Computed values

We ran PET-OMat-S (machine-learned potential) on Ru₂Nb₃N₅ (R3̄m, rhombohedral) (under 9 GPa) and found that its volume per atom is 10 Å³/atom.
We ran DFT-PBEsol on AlSc5GaN7 (Cm) and found that its volume per atom is 11 Å³/atom.
We ran PBE+U on Mn₂Mo₂O₇ (Fdd2, orthorhombic) and found that its formation energy from the elements is -2.0 eV per atom.
When magnesium indium selenide (MgIn₂Se₄) (Fd3̄m, cubic) is calculated with DFT-PBE, the density is 5.062 g/cm3, the average nearest-neighbor distance is 2.665 Å, the unit-cell parameter a is 11.44 Å and the average nearest-neighbor distance at the 6-coordinate In site is 2.778 Å.
We ran PBEsol+U on a nanosheet of manganese(II) bromide (MnBr₂) (constrained to the MnCl₂ lattice) and found that its IP is 6.3 eV.
We ran DFT (LDA) on LiZnN (P-43m) and found that its effective mass of electrons is 0.19 m₀.
When ZrSi₂O₆ (C2, monoclinic) (-2% strain applied along the [100] axis) is calculated with PET-OMAD-S (machine-learned potential), the energy relative to the unstrained structure is 1.049 meV atom⁻¹ and the axial stress under uniaxial loading (tensile positive) is -1.097 GPa.
When Cd₂AsCl (P6̄m2, hexagonal) is calculated with DFT (LDA), the volume per atom is 23 Å³/atom.
When WMoO6 (P4mm) is calculated with vdW-DF2, the volume per atom is 15 Å³/atom.
We ran DFT-r2SCAN on Mg₂Sb₂O₇ (C2/m, monoclinic) and found that its density is 4.482 g/cm3, its average nearest-neighbor distance is 1.914 Å, its unit-cell parameter a is 6.414 Å, its b is 9.119 Å, its c lattice constant is 5.198 Å and its conventional unit cell angle β is 99.96 degrees.
When Fe5Co3B4 (Cm) (-0.8% biaxial strain in the (010) plane) is calculated with DFT (LDA) (remark: doubtful), the near-Fermi-level density of states (DOS, window half-width ≈ 0.4 eV) is 1.002 states/eV per atom.
When PbSi₃C₂Ge₂ (Pm, monoclinic) (-1% strain applied along the [001] axis) is calculated with DFT-PBE, the unit-cell parameter a is 6.257 Å, the b is 3.215 Å, the c lattice constant is 14.09 Å, the density is 5.493 g/cm3, the average nearest-neighbor distance is 2.130 Å and the shortest Si–neighbor distance in the first coordination shell is 1.846 Å.
We ran PBE+D3(BJ) on cadmium telluride (CdTe) and found that its formation energy from the elements is -0.3 eV per atom. When it is measured, the formation enthalpy is -92.5 kJ/mol (single crystal, 298 K).
We ran DFT-PBEsol on Zn₂GaAl₃O₈ (R3̄m, rhombohedral) and found that its elastic stiffness c33 is 385.6 GPa, its elastic stiffness c44 is 83.81 GPa, its νH is 0.288, its longitudinal acoustic velocity (polycrystalline average) is 8.106 km s⁻¹, its S-wave velocity of the polycrystalline material is 4.423 km s⁻¹ and its Debye temperature from elastic constants is 688.4 K.
When GaAl7N8 (P3m1) (-2.25% biaxial strain in the (0001) plane, other dimensions held) is calculated with HSE06@PBE, the theoretical band gap is 4.9 eV.
When CuAu-ordered Ga₂AsP (P4̄m2, tetragonal) (-4.5% equibiaxial strain in (001), other strain components zero) is calculated with DFT-PBEsol, the average nearest-neighbor distance is 2.315 Å, the shortest As–neighbor distance in the first coordination shell is 2.362 Å and the maximum first-shell bond length around arsenic is 2.362 Å.
When CsRbBi₂F₈ (P2/m, monoclinic) (+1% equibiaxial strain in (010)) is calculated with CHGNet 0.3.0 (machine-learned potential), the energy relative to the unstrained structure is 0.813 meV atom⁻¹ and the average in-plane stress (σxx + σyy)/2 (tensile > 0) is 0.670 GPa.
When Au₄In₅Ga₃ (P4̄3m, cubic) is calculated with MACE-MPA-0 (machine-learned potential) (remark: without LO-TO splitting), the highest phonon wavenumber at q = 0 (without LO–TO splitting) is 148 cm-1.
When CuAu-ordered AlInAs₂ (+0.8% strain applied along the [110] axis) is calculated with DFT-PBE, the direction-averaged hole mass mh (harmonic mean) is 0.117 m₀, the energy relative to the unstrained structure is 0.321 meV atom⁻¹ and the axial stress under uniaxial loading (tensile positive) is 0.483 GPa.
When a nanosheet of Sn₂GeZnO₄ is calculated with DFT-r2SCAN, the theoretical lowest direct bandgap is 2.827 eV.
We ran SevenNet-0 (machine-learned potential) on Ti2NbVO8 (Pmmm) and found that its softest optical mode frequency at q = 0 (negative if unstable) is -160.6 cm-1.
We ran DFT-PBE on GaVC₂ (P3m1, trigonal) and found that its formation energy from the elements is 0.4 eV per atom.
When 1T-tantalum diselenide (under 2 GPa) is calculated with DFT-PBE, the near-Fermi-level density of states (DOS, window half-width ≈ 0.2 eV) is 0.458 states/eV per atom and the Fermi velocity averaged over the Fermi surface is 6.022 10⁵ m/s.
When VSeTe (P3m1, trigonal) is calculated with DFT (LDA), the total magnetic moment per atom is 0.2 μ_B/atom.
We ran DFT-PBEsol on Sn₃SiC₄ (P4̄3m, cubic) (+0.5% equibiaxial strain in (001)) (remark: doubtful: the k-points may have missed a band edge, or a crossing of bands) and found that its effective mass of electrons is 0.48 m₀.
When YLuO₃ (P6₃/mmc, hexagonal) (-3.6% strain applied along the [0001] axis) is calculated with PBE0@PBE, the theoretical lowest direct bandgap is 5.700 eV.
When Mg₂GaAl₃O₈ (C2/m, monoclinic) (-1.6% equibiaxial strain in (100)) is calculated with HSE06@PBE, the theoretical lowest direct bandgap is 5.689 eV.
When HfTi₂VSi₄ (Pmmm, orthorhombic) is calculated with DFT-r2SCAN (remark: doubtful: it includes the strain energy of another functional's geometry), the formation energy from the elements is -0.4 eV per atom.
We ran DFT-r2SCAN on wurtzite AlN (P63mc) and found that its Debye temperature from elastic constants is 963.7 K. In experiments on it, the Debye temperature is 1150 K (wurtzite).
We ran RPBE on Si₃Sb₄ (P6₃/m, hexagonal) and found that its near-Fermi-level density of states (DOS, window half-width ≈ 0.4 eV) is 0.318 states/eV per atom.
When ZrCoP (P6̄2m, hexagonal) is calculated with revTPSS (remark: doubtful: it includes the strain energy of another functional's geometry), the formation energy from the elements is -1.1 eV per atom.
When TiMoS₂Se₂ (Pm, monoclinic) is calculated with DFT-r2SCAN, the near-Fermi-level density of states (DOS, window half-width ≈ 0.2 eV) is 0.536 states/eV per atom.